Calculations on a Co-for-Au substitution (Co(Au)) in Au₂Nb₃ in No. 139 (with 25% cobalt) with vdW-DF yield a D(E) averaged from about 0.4 eV below to about 0.4 eV above E_F of 0.901 states/eV per atom.

Calculations on GaIn₈Mg₆ in No. 148 with WC yield a D(E) averaged from about 0.4 eV below to about 0.4 eV above E_F of 0.416 states/eV per atom.

Calculations on a Ni-for-Co substitution (Ni(Co)) in CoHfRuSc in No. 216 (on 1 of 8 sublattice sites) with HSE (remark: doubtful: the cells may be in different spin or electronic states, so their differences needn't come from the stated change) yield a D(E) averaged from about 0.4 eV below to about 0.4 eV above E_F of 0.339 states/eV per atom and a net spin magnetic moment per cell of 3.916 μ_B.

Calculations on Hf6MnAs2 in P-62m with DFT-LDA yield a D(E) averaged from about 0.4 eV below to about 0.4 eV above E_F of 0.919 states/eV per atom, a spin polarization near E_F of -0.24 % and a largest atomic spin magnetic moment of 0.492 μ_B.

With HSE03, we obtain for a vanadium-for-Ta substitution (site 2 of 2) in C₅Ta₄Ti in No. 166 (on 1 of 16 sublattice sites) a D(E) averaged from about 0.4 eV below to about 0.4 eV above E_F of 0.274 states/eV per atom.

With r²SCAN, we obtain for an Y-for-Sc substitution (Y(Sc)) in PdPtSc₂ in No. 123 (on 1 of 16 sublattice sites) a D(E) averaged from about 0.4 eV below to about 0.4 eV above E_F of 0.600 states/eV per atom.

Calculations on a Mo-for-Co substitution (Mo(Co)) in C15 Co₂Ti in No. 227 (on 1 of 16 sublattice sites) with vdW-DF3-opt1 yield a D(E) averaged from about 0.4 eV below to about 0.4 eV above E_F of 1.352 states/eV per atom.

Calculations on neutral Hf on the Ni site (Hf(Ni)) in As₂HfNi₂ in No. 164 (30-atom simulation cell) with AM05 yield a D(E) averaged from about 0.4 eV below to about 0.4 eV above E_F of 0.505 states/eV per atom.

Calculations on Al₁₃CoNb₁₂ in No. 1 (pair in the middle configuration) with r²SCAN yield a D(E) averaged from about 0.4 eV below to about 0.4 eV above E_F of 0.529 states/eV per atom.

Calculations on neutral Se on the Pt site (Se(Pt)) (site 2 of 2) in Pt₃Se₁₀Zr₂ in No. 164 (45-atom simulation cell) with LDA+SOC yield a D(E) averaged from about 0.4 eV below to about 0.4 eV above E_F of 0.227 states/eV per atom.

Calculations on CuNiRu in No. 156 with optB86b-vdW yield a D(E) averaged from about 0.4 eV below to about 0.4 eV above E_F of 1.209 states/eV per atom.

Calculations on Ag₁₄GaSn in No. 38 with SOGGA yield a D(E) averaged from about 0.4 eV below to about 0.4 eV above E_F of 0.287 states/eV per atom.

With r²SCAN, we obtain for Ca3YHf2As6 in C2/m a D(E) averaged from about 0.4 eV below to about 0.4 eV above E_F of 0.271 states/eV per atom.

With r2SCAN+rVV10, we obtain for a La-for-Sr substitution (La(Sr)) in cubic perovskite strontium ferrate(IV) (on 1 of 7 sublattice sites) a D(E) averaged from about 0.4 eV below to about 0.4 eV above E_F of 0.183 states/eV per atom, a spin polarization near E_F of 1.87 %, a net spin magnetic moment per cell of 27.8 μ_B and a largest atomic spin magnetic moment of 3.350 μ_B.

With BEEF-vdW, we obtain for CaHfMg₁₄ in No. 187 a D(E) averaged from about 0.4 eV below to about 0.4 eV above E_F of 0.566 states/eV per atom.

Calculations on a neutral In vacancy (next to 2 Hg and 4 Te) in In4HgTe3 in P2/c (32-atom cell) with HSE yield a D(E) averaged from about 0.4 eV below to about 0.4 eV above E_F of 0.314 states/eV per atom.

With BLYP, we obtain for a Ge-for-Sb substitution (Ge(Sb)) (next to 3 Pt) in Ba₂CuPtSb₂ in No. 187 (on 1 of 8 sublattice sites) a D(E) averaged from about 0.4 eV below to about 0.4 eV above E_F of 0.384 states/eV per atom.

Calculations on a Sn-for-Ga substitution (Sn(Ga)) (next to 8 Ga and 4 Hf) in Ga₆HfZr in No. 123 (on 1 of 24 sublattice sites) with DFT-LDA yield a D(E) averaged from about 0.4 eV below to about 0.4 eV above E_F of 0.421 states/eV per atom.

Calculations on BaBiIrO₆Sr in No. 1 with DFT-LDA yield a D(E) averaged from about 0.4 eV below to about 0.4 eV above E_F of 0.533 states/eV per atom, a spin polarization near E_F of -18.20 % and a largest atomic spin magnetic moment of 0.695 μ_B.

With GGA-PBEsol, we obtain for Al₂Ti in No. 12 (remark: doubtful: it relaxed to a cell whose proportions differ from the given one's by over 8%) a D(E) averaged from about 0.4 eV below to about 0.4 eV above E_F of 0.482 states/eV per atom.

Calculations on a Hg-for-Al substitution (Hg(Al)) in β-Mn-type Al₂CMo₃ (on 1 of 8 sublattice sites) with optB86b-vdW yield a D(E) averaged from about 0.4 eV below to about 0.4 eV above E_F of 0.643 states/eV per atom.

Calculations on Mo substituting for Hf in Hf2S in P63/mmc (1 in 16) with LAK yield a D(E) averaged from about 0.4 eV below to about 0.4 eV above E_F of 0.495 states/eV per atom.

With r²SCAN, we obtain for GaHf₃SiZr in No. 5 a D(E) averaged from about 0.4 eV below to about 0.4 eV above E_F of 0.707 states/eV per atom, a Voigt–Reuss–Hill shear modulus of 85.31 GPa, a polycrystalline Young's modulus (Hill) of 210.4 GPa, a mixing energy relative to Zr₄GaSi and Hf₄GaSi in the I422 structure of 3.186 meV atom⁻¹, a Poisson's ratio (Hill) of 0.233 and an aggregate compressional wave velocity V_P of 4.855 km s⁻¹.

Calculations on Mo substituting for Ta in TaC in P63/mmc (1 in 18) with GGA-PBEsol yield a D(E) averaged from about 0.4 eV below to about 0.4 eV above E_F of 0.440 states/eV per atom.

With r2SCAN+D3(BJ), we obtain for P substituting for Se (site 2 of 2) in Ti3S4Se2 in P3m1 (1 in 8) a D(E) averaged from about 0.4 eV below to about 0.4 eV above E_F of 0.223 states/eV per atom.

With WC, we obtain for neutral interstitial H (Hᵢ) in N₅NbZr₄ in No. 166 (30-atom simulation cell) a D(E) averaged from about 0.4 eV below to about 0.4 eV above E_F of 0.322 states/eV per atom.

Calculations on a neutral Ti-on-Al antisite (next to 8 Al and 4 Mo) in Ti2MoAl5 in P4/mmm (32-atom cell) with r²SCAN yield a D(E) averaged from about 0.4 eV below to about 0.4 eV above E_F of 0.613 states/eV per atom.

With GGA-PBEsol, we obtain for a C-for-B substitution (C(B)) in BCaSi in No. 187 (with 25% carbon) a D(E) averaged from about 0.4 eV below to about 0.4 eV above E_F of 0.325 states/eV per atom.

With HSE, we obtain for a Sc-for-Hf substitution (Sc(Hf)) (site 1 of 2) in C₄Hf₃Zr in No. 123 (on 1 of 12 sublattice sites) a D(E) averaged from about 0.4 eV below to about 0.4 eV above E_F of 0.127 states/eV per atom.

Calculations on Al₃MnV₁₂ in No. 47 with DFT-LDA yield a D(E) averaged from about 0.4 eV below to about 0.4 eV above E_F of 1.171 states/eV per atom.

With r²SCAN, we obtain for neutral Cr on the Pt site (Cr(Pt)) (site 3 of 5) in CrMoPt₁₄ in No. 123 (32-atom simulation cell) a D(E) averaged from about 0.4 eV below to about 0.4 eV above E_F of 1.028 states/eV per atom, a spin polarization near E_F of 20.45 %, a net spin magnetic moment per cell of 6.968 μ_B and a largest atomic spin magnetic moment of 3.145 μ_B.

Calculations on Ag substituting for Fe in FeSi in Pm-3m (12.5% Ag) with GGA-PBEsol (remark: doubtful) yield a D(E) averaged from about 0.4 eV below to about 0.4 eV above E_F of 0.670 states/eV per atom.